Q: What does r²SCAN+rVV10 give for a C atom (bonded to 3 H and Si; one of 3 alike) of intact adsorbed SiMe3Cl on bare, unpassivated NiSi(010) (space group No. 62, Pnma setting, b shortest) (adsorbed at a surface density of 0.89 × 10¹⁴ per cm²) (remark: the thin slab distorts; the surface is metastable, as it has a lower form; at best metastable, as a reacted form is lower)?
A: The carbon–hydrogen bond length is 1.09 angstrom, the carbon–silicon bond length is 1.86 angstrom and the height above the topmost non-hydrogen atom of the adsorbate-free surface is 3.2 angstrom.